DFT results

Al/Ta co-substituted rutile TiO<sub>2</sub> (1 Al and 1 Ta per 8 f.u., each replacing one Ti), lowest-energy configuration found, (110) film epitaxially strained to MoO<sub>2</sub>, space group Cm, axes of the ideal rutile cell with a ≤ b by r2SCAN+rVV10 (remark: this method missed its lab check; for one orientation of the dopants; the cell is polar, so this may be a frozen ferroelectric's response; r2SCAN+rVV10 missed a lab check of how strain shifts anatase's soft mode; undoped rutile TiO2 comes out much too soft) -> soft-mode frequency along a 165 cm-1, soft-mode frequency along b 165 cm-1, soft-mode frequency along c 124 cm-1, soft-mode share of the ionic permittivity along a 0.35, soft-mode share of the ionic permittivity along b 0.35, soft-mode share of the ionic permittivity along c 0.23
perovskite SrHfO<sub>3</sub> supercell of 8 formula units with 1 Hf replaced by Mg and another 2 by Ta, most favorable arrangement found, cell and ions relaxed, space group P-1, referred to pseudo-cubic axes a ≤ b ≤ c by GGA-PBEsol (remark: the same calculation in r2SCAN+rVV10 missed its lab check) -> soft-mode frequency along a 179 cm-1, soft-mode frequency along b 135 cm-1, soft-mode frequency along c 137 cm-1, soft-mode share of the ionic permittivity along a 0.11, soft-mode share of the ionic permittivity along b 0.24, soft-mode share of the ionic permittivity along c 0.18
r-TiO<sub>2</sub> (rutile phase), film orientation: (001), imposed fraction of misfit to RhO<sub>2</sub>: 50%, space group: P42/mnm, axes: ideal rutile with a ≤ b by GGA-PBEsol (remark: the same calculation in r2SCAN+rVV10 missed its lab check; r2SCAN+rVV10 missed a lab check of how strain shifts anatase's soft mode; undoped rutile TiO2 comes out much too soft) -> soft-mode frequency along a 116 cm-1, soft-mode frequency along b 116 cm-1, soft-mode frequency along c 93 cm-1, soft-mode share of the ionic permittivity along a 0.98, soft-mode share of the ionic permittivity along b 0.98, soft-mode share of the ionic permittivity along c 1
perovskite SrHfO3 with 2 Al for Hf and 1 O vacancy in 8 formula units, lowest arrangement found, stress-free, space group Amm2, pseudocubic axes a ≤ b ≤ c by r2SCAN+rVV10 (remark: this method missed its lab check) -> soft-mode frequency along a 82 cm-1, soft-mode frequency along b 82 cm-1, soft-mode frequency along c 132 cm-1, soft-mode share of the ionic permittivity along a 0.11, soft-mode share of the ionic permittivity along b 0.11, soft-mode share of the ionic permittivity along c 0.24
TiO<sub>2</sub> in the rutile structure with Hf occupying 6 of the Ti sites in 8 formula units, SQS, no configurational averaging, zero stress, space group: Cm, axes: ideal rutile cell, a ≤ b by r2SCAN+rVV10 (remark: this method missed its lab check; the cell is polar, so this may be a frozen ferroelectric's response; undoped rutile TiO2 comes out much too soft) -> soft-mode frequency along a 200 cm-1, soft-mode frequency along b 200 cm-1, soft-mode frequency along c 261 cm-1, soft-mode share of the ionic permittivity along a 0.36, soft-mode share of the ionic permittivity along b 0.36, soft-mode share of the ionic permittivity along c 0.22
rutile TiO2, (111) film at -0.5% biaxial strain, space group C2/m, the ideal rutile cell's axes a ≤ b by DFT-LDA (remark: the same calculation in r2SCAN+rVV10 missed its lab check; r2SCAN+rVV10 missed a lab check of how strain shifts anatase's soft mode; undoped rutile TiO2 comes out much too soft) -> soft-mode frequency along a 127 cm-1, soft-mode frequency along b 127 cm-1, soft-mode frequency along c 127 cm-1, soft-mode share of the ionic permittivity along a 0.44, soft-mode share of the ionic permittivity along b 0.44, soft-mode share of the ionic permittivity along c 0.20
rutile TiO<sub>2</sub>/HfO<sub>2</sub> (100) superlattice, period of 3 + 3 cation planes, relaxed to zero stress, P2, referred to the parent rutile axes by DFT-LDA (remark: the same calculation in r2SCAN+rVV10 missed its lab check; the cell is polar, so this may be a frozen ferroelectric's response; undoped rutile TiO2 comes out much too soft) -> soft-mode frequency along a 210 cm-1, soft-mode frequency along b 188 cm-1, soft-mode frequency along c 240 cm-1, soft-mode share of the ionic permittivity along a 0.42, soft-mode share of the ionic permittivity along b 0.63, soft-mode share of the ionic permittivity along c 0.11
RP-phase Sr<sub>2</sub>TiO<sub>4</sub> co-doped with 2 La and 2 Na at the Sr site per 4 f.u., lowest arrangement found, stress-free, space group Cmm2, the ideal Ruddlesden-Popper cell's axes a ≤ b by GGA-PBEsol (remark: the same calculation in r2SCAN+rVV10 missed its lab check) -> soft-mode frequency along a 146 cm-1, soft-mode frequency along b 160 cm-1, soft-mode frequency along c 144 cm-1, soft-mode share of the ionic permittivity along a 0.13, soft-mode share of the ionic permittivity along b 0.22, soft-mode share of the ionic permittivity along c 0.12